First-principles data

the reaction Rh(acac)(cod)* → Rh(CH3C(O)CHC(CH2)O)(cod)* + H* on Rh(211) precovered with 11.2 B per nm² (1.78 nm² cell, acac: acetylacetonate, cod: 1,5-cyclooctadiene) was studied in optB88-vdW//rev-vdW-DF2 (remark: the same calculation in rev-vdW-DF2 missed its lab check on clean surfaces' barriers; the surface itself rearranges; the clean surface was searched harder than the layer; it binds differently on the clean surface), where its transition-state destabilization relative to the clean surface, both energies referenced to the gas (positive = less stable) equals 0.45 eV.
the surface reaction Ru(acac)3(ads) → Ru(acac)2(ads) + acac(ads) on Ru(10$\bar{1}$5) at an initial B coverage of 10.6 nm⁻² (1.69 nm² cell, acac: acetylacetonate) was studied in rev-vdW-DF2 (remark: this method missed its lab check on clean surfaces' barriers; the surface itself rearranges; the search may have missed a lower arrangement of the layer; the clean surface was searched harder than the layer; DFT didn't follow the whole path; it binds differently on the clean surface), where its transition-state destabilization relative to the clean surface, both energies referenced to the gas (positive = less stable) equals 2.48 eV.
Within RPBE//rev-vdW-DF2, the transfer of one hydrogen atom from HCOOH* to the surface, leaving HCOO*, on Ir(111) initially covered with 1.2 EtCp groups/nm² (1.61 nm² surface supercell) (remark: the clean surface's cell may differ in width) is found to have a transition-state destabilization relative to the clean surface, both energies referenced to the gas (positive = less stable) of 0.00 eV.